Calculated properties

Formula  Theory  ΔG_seg (bulk → GB) [eV]  Minimum segregation energy [eV]  Lattice volume expansion per solute atom [Å^3]
Ge-doped hcp-Co at 550 K  r²SCAN  -0.097  -0.168  2.896
calcium in ruthenium at 600 K  r²SCAN  -0.829  -1.696  8.000
titanium in platinum at 500 K  r²SCAN  -0.036  -0.182  -0.824
Rh in Ag at 900 K  r²SCAN  -0.038  -0.015  -4.605